Simulation summary

crystal  symmetry  case  theory  remark  result
MnPtS2O8  C2/m, #12  -  PET-OMat-S (machine-learned potential)  -  cell volume per atom 13.1 A^3/atom
Y3NiIn5  -  film with its surfaces parallel to the (10-10) planes, slab thickness of about 13 Å, surface indexed in the ordered cell  GGA-PBEsol  -  unit cell dimension a 4.352 Å; unit-cell edge length b 7.367 Å; mean nearest-neighbour (NN) spacing 2.826 Å; thickness t measured between outermost atomic centres 11.20 Å
ordered SnS1.5Se0.5  Cm, #8  atomically thin sheet, number of layers: 2  HSE06@PBE  -  calculated minimum vertical band gap 1.825 eV
CoNiB  Fdd2, #43  (010) surface plane, film thickness 6.9 Å  PET-OMat-S (machine-learned potential)  -  surface energy per unit area 2.30 J/m²
Zr3NiSi3  C2/m, #12  -  GGA-PBEsol  -  DOS within ~0.4 eV of EF 0.491 states/eV per atom; Voigt–Reuss–Hill shear modulus 95.48 GPa; E_VRH 239.4 GPa; Poisson's ratio (Voigt–Reuss–Hill average) 0.254
MgHgS2  Cm  (010) surface, 9.4 Å film  LDA  doubtful: the cell's symmetry or starting geometry may have kept it from a lower structure  ionization energy 6.01 eV
BaAgZn2  R-3m, #166  (11-20) surface plane, film thickness 9.0 Å  optB88-vdW  -  DOS within ~0.2 eV of EF 0.671 states/eV per atom
PtIn2  Fm-3m, #225  substitutional Sn on the Pt site (Sn_Pt), 25% Sn substitution  SG4  -  DOS within ~0.4 eV of EF 0.318 states/eV per atom